Computed values

Compound, Space group, Case, Theory, Remark, Result
SnSi₆, "C2/m, #12", "neutral V_{Si} center (site 2 of 6), supercell size: 42 atoms, chemical potential limit: Si-rich", GGA-PBEsol, doubtful, defect formation energy 3.08 eV
MoNi7, P-6m2, -, r²SCAN+rVV10, -, N(E) within ~0.4 eV of EF 1.363 states/eV per atom